Computed values

A complex of an Y dopant on an Al site and a Si dopant on an Al site (Y(Al)–Si(Al)) in aluminium nitride (AlN) (charge 0, spin 1/2, about C1 symmetry, nucleus: Al with 4 N at 1.88 to 1.90 Å, 3.12 Å from the atom with the most spin) was studied in PBEsol on HSE06 geometries (remark: the isotropic part lacks core polarization), where its isotropic ²⁷Al hyperfine coupling a equals 64.3 MHz and its axial ²⁷Al hyperfine coupling b (A∥ = a + 2b) equals 2.19 MHz.